Calculated properties

1. dehydrated amorphous SiO$_{2}$ with strained, exposed Si sites and 1.4 free OH/nm², O atom (bonded to C, and to Si of the surface) of intact adsorbed acetylacetone (enol), coverage 0.69 per nm²: HSE06 ΔSCF on r2SCAN+rVV10 geometries (remark: its lab check passed, but had no case like this; one small patch, and a learned potential made the glass; the surface is metastable, as it has a lower form; at best metastable, as a reacted form is lower) O 1s core ionization energy (relative to the vacuum level of the surface with no adsorbate, calibrated using one experimental peak) 538.79 eV, O 1s binding energy shift relative to the substrate peak 0.63 eV